DFT results

Calculations on Li on Mg's site in Mg2CdTe3 [Cc] with derived from HSE06, and from the study of a defect (r2SCAN+rVV10, against HSE06's band edges, with one trapped carrier's self-interaction removed) yield a depth of the dopant acceptor level from the nearest band edge of 0.51 eV.
Calculations on Mg_{Sc} in RhScO3 [P21/c] with derived from HSE06, and from the study of a defect (r2SCAN, against HSE06's band edges, with one trapped carrier's self-interaction removed) yield a depth of the dopant acceptor level from the nearest band edge of 0.40 eV.
Calculations on K_{Ba} in LaBaHOF2 [P21/m] with derived from HSE06, and from the study of a defect (r2SCAN+rVV10, against HSE06's band edges) yield a depth of the dopant acceptor level from the nearest band edge of 2.26 eV.
Calculations on B_{Si} in AlCsSi4Te10 [I-4] with derived from HSE06, and from the study of a defect (r2SCAN, against HSE06's band edges, with one trapped carrier's self-interaction removed) yield a depth of the dopant acceptor level from the nearest band edge of 1.01 eV.
Calculations on Ga_{Ge} in ZnGe2I6 [Cm] with derived from HSE06, and from the study of a defect (r2SCAN, against HSE06's band edges) yield a depth of the dopant acceptor level from the nearest band edge of 1.10 eV.
Calculations on Li_{Be} in BeRbCsSiTe4 [C2] with derived from HSE06, and from the study of a defect (r2SCAN+rVV10, against HSE06's band edges, with one trapped carrier's self-interaction removed) yield a depth of the dopant acceptor level from the nearest band edge of 0.51 eV.
With derived from HSE06, and from the study of a defect (r2SCAN, against HSE06's band edges), we obtain for Be on Al's site in YAl15N16 [Pmm2] a depth of the dopant acceptor level from the nearest band edge of 1.58 eV.
Calculations on Li on Be's site in HgBeSe2 [I-42d] with derived from HSE06, and from the study of a defect (r2SCAN, against HSE06's band edges) yield a depth of the dopant acceptor level from the nearest band edge of 0.09 eV.
Calculations on Ge_{As} in InAs3O6 [P-1] with derived from HSE06, and from the study of a defect (r2SCAN+rVV10, against HSE06's band edges) yield a depth of the dopant acceptor level from the nearest band edge of 2.05 eV.
Calculations on Be_{Al} in AlTlRbCsS4 [C2] with derived from HSE06, and from the study of a defect (r2SCAN, against HSE06's band edges) yield a depth of the dopant acceptor level from the nearest band edge of 1.45 eV.
Calculations on Zn_{Ga} in Ga2AgNaO4 [Pc] with derived from HSE06, and from the study of a defect (r2SCAN, against HSE06's band edges, with one trapped carrier's self-interaction removed) yield a depth of the dopant acceptor level from the nearest band edge of 1.28 eV.
With derived from HSE06, and from the study of a defect (r2SCAN, against HSE06's band edges, with one trapped carrier's self-interaction removed), we obtain for Ca_{Pr} in VPr3O7 [P63] (remark: 4f levels left out) a depth of the dopant acceptor level from the nearest band edge of 1.04 eV.
Calculations on Sb on Te's site in Cs2CuNbTe4 [Fddd] with derived from HSE06, and from the study of a defect (r2SCAN, against HSE06's band edges, with one trapped carrier's self-interaction removed) yield a depth of the dopant acceptor level from the nearest band edge of 0.65 eV.
With derived from HSE06, and from the study of a defect (r2SCAN, against HSE06's band edges, with one trapped carrier's self-interaction removed), we obtain for B_{C} in NaScC2O6 [R-3] a depth of the dopant acceptor level from the nearest band edge of 1.97 eV.